Cu4Si [I-42m]
functional: SOGGA
near-Fermi-level density of states (DOS, window half-width ≈ 0.2 eV): 0.165 states/eV per atom
orientationally averaged unscreened plasma frequency: 4.008 eV
Drude plasma frequency for light polarized in the basal plane: 3.919 eV
intraband plasma energy for polarisation parallel to the c axis: 4.180 eV
product of resistivity and electron mean free path, averaged over directions: 22.61 10⁻¹⁶ Ω m²
ρλ perpendicular to the c-axis: 23.46 10⁻¹⁶ Ω m²

NiAs-type IrSn, P = 3 GPa
functional: GGA-PBEsol
near-Fermi-level density of states (DOS, window half-width ≈ 0.2 eV): 0.379 states/eV per atom
average Fermi velocity: 8.015 10⁵ m/s

VSiSb [P4/nmm]
functional: SCAN
near-Fermi-level density of states (DOS, window half-width ≈ 0.2 eV): 0.199 states/eV per atom

MgSc3O [Pm-3m]
functional: r²SCAN-L
near-Fermi-level density of states (DOS, window half-width ≈ 0.2 eV): 0.542 states/eV per atom

TiPt8 [I4/mmm]
functional: r²SCAN-L
near-Fermi-level density of states (DOS, window half-width ≈ 0.2 eV): 0.955 states/eV per atom

MgTiAuAg [F-43m]
functional: LDA
near-Fermi-level density of states (DOS, window half-width ≈ 0.2 eV): 0.606 states/eV per atom
average Fermi velocity: 3.697 10⁵ m/s

Pt2CuIn [Fm-3m]
functional: GGA-PBEsol
near-Fermi-level density of states (DOS, window half-width ≈ 0.2 eV): 0.446 states/eV per atom
average Fermi velocity: 7.266 10⁵ m/s
orientationally averaged unscreened plasma frequency: 7.005 eV
product of resistivity and electron mean free path, averaged over directions: 8.348 10⁻¹⁶ Ω m²
E − E(I4/mmm): 82.30 meV/atom

Sc4MoAl3 [I4/mmm]
functional: HISS
near-Fermi-level density of states (DOS, window half-width ≈ 0.2 eV): 0.295 states/eV per atom